| formula | space group | system | method | remark | result |
|---|---|---|---|---|---|
| Pt2Al3 | #164 | isolated [0001] nanowire with a diameter of 0.97 nm, made, 24 atoms per repeat, as Al14Pt10, 300 K, current along the wire | r²SCAN | not checked against measurements | ballistic-limit conductance (chemical potential shift Δμ = -0.2 eV) 5.98 G₀; ballistic-limit conductance (chemical potential shift Δμ = -0.1 eV) 6.11 G₀; ballistic-limit conductance (chemical potential shift Δμ = +0.1 eV) 4.23 G₀; ballistic-limit conductance (chemical potential shift Δμ = +0.2 eV) 4.40 G₀ |
| ScAl | #221 | isolated [100] nanowire with a diameter of 1.52 nm, made, 32 atoms per repeat, as Al16Sc16, 300 K, current along the wire | RPBE on rescaled r²SCAN geometries | not checked against measurements | Sharvin conductance 7.81 G₀; Sharvin conductance per unit cross section GSh/A 0.325 ×10¹⁵ S/m²; ballistic conductance per unit area relative to bulk 0.857; ratio of electrical conductivity to that of the bulk for a common constant relaxation time 0.544; majority-spin fraction of the ballistic conductance 51 % |
| Al3Zr | I4/mmm | free-standing 0.56 nm diameter [110] nanowire, D023 structure, 8 atoms per repeat, as Al6Zr2, 300 K, current along the wire | RPBE on rescaled r²SCAN geometries | not checked against measurements; partly reconstructed from the ideal cut | Sharvin conductance 2.21 G₀; Sharvin conductance per unit cross section GSh/A 0.689 ×10¹⁵ S/m²; ballistic conductance per unit area relative to bulk 1.63; ratio of electrical conductivity to that of the bulk for a common constant relaxation time 1.97; majority-spin fraction of the ballistic conductance 68 % |
| Pt2Si | I4/mmm | free-standing 0.8 nm diameter [110] nanowire, 18 atoms per repeat, as Pt12Si6, 300 K, current along the wire | r²SCAN | not checked against measurements | ballistic-limit conductance (chemical potential shift Δμ = -0.2 eV) 2.60 G₀; ballistic-limit conductance (chemical potential shift Δμ = -0.1 eV) 1.21 G₀; ballistic-limit conductance (chemical potential shift Δμ = +0.1 eV) 1.94 G₀; ballistic-limit conductance (chemical potential shift Δμ = +0.2 eV) 2.27 G₀ |
| Pd2Si | P-62m | free-standing 1.24 nm diameter [0001] nanowire, 30 atoms per repeat, as Pd20Si10, 300 K, current along the wire | PBEsol on rescaled r²SCAN geometries | not checked against measurements | Sharvin conductance 4.55 G₀; Sharvin conductance per unit cross section GSh/A 0.295 ×10¹⁵ S/m²; ballistic conductance per unit area relative to bulk 0.618; ratio of electrical conductivity to that of the bulk for a common constant relaxation time 0.365 |
| Ta2Si | I4/mcm | free-standing 0.64 nm diameter [001] nanowire, 10 atoms per repeat, as Ta6Si4, 300 K, current along the wire | PBEsol on rescaled r²SCAN geometries | not checked against measurements; functionals differ widely on its moments; gapped, so only thermal carriers conduct and the value is very unsure | Sharvin conductance 0.342 G₀; Sharvin conductance per unit cross section GSh/A 0.0844 ×10¹⁵ S/m²; ballistic conductance per unit area relative to bulk 0.168; ratio of electrical conductivity to that of the bulk for a common constant relaxation time 0.0588; percentage of ballistic conductance from the spin channel that dominates transport 50 % |
| Cu2Al3 | #164 | isolated [0001] nanowire with a diameter of 1.22 nm, made, 40 atoms per repeat, as Al24Cu16, 300 K, current along the wire | PBEsol on rescaled r²SCAN geometries | not checked against measurements | ballistic-limit conductance (chemical potential shift Δμ = -0.2 eV) 6.86 G₀; ballistic-limit conductance (chemical potential shift Δμ = -0.1 eV) 6.94 G₀; ballistic-limit conductance (chemical potential shift Δμ = +0.1 eV) 5.26 G₀; ballistic-limit conductance (chemical potential shift Δμ = +0.2 eV) 7.26 G₀ |